| Compound | Space group | System | Method | Remark | Result |
|---|---|---|---|---|---|
| ZrSiTe | - | 2D slab, uniaxial strain of +3% parallel to the shortest primitive vector | LAK | doubtful | energy relative to the unstrained cell 11.03 meV/atom |
| CaFeNiSi2 | I-4m2, #119 | - | MACE-MPA-0 (machine-learned potential) | - | elastic constant C44 70.41 GPa; Poisson's ratio (Hill average) 0.238; longitudinal speed of sound in a polycrystal 6.486 km/s; transverse speed of sound in a polycrystal 3.802 km/s; elastic Debye temperature 504.1 K |
| TaCrNi6 | Pmm2, #25 | - | PBEsol+DMFT | - | calculated band gap 0.00 eV |
| Y2Zr2Se3S3 | Pm, #6 | - | PBEsol | - | lowest optical phonon at the zone centre (negative if imaginary) 94.34 cm⁻¹ |